formula	system	functional	remark	activation barrier (from the adsorbed state) [eV]	transition-state energy (relative to the separated reactants) [eV]
amorphous SiO2 with 4.1 OH per nm²	reaction O-H* + SiH3Me → O-SiH2Me* + H2 (SiH3Me = methylsilane), 1.45 nm² cell	r²SCAN+rVV10	this method missed its lab check on barriers; one patch of a glass that a learned potential made; the slab has a lower form	1.49	1.01
Si(100)-(2×1) with H-Si-Si-H surface dimers (one H per dimer atom)	reaction BCl3 → BCl2* + Cl* (opening one of the surface's Si-Si bonds), surface cell area 1.18 nm²	ωB97M-V//r²SCAN+rVV10	r2SCAN+rVV10 missed its lab check on barriers	2.01	1.69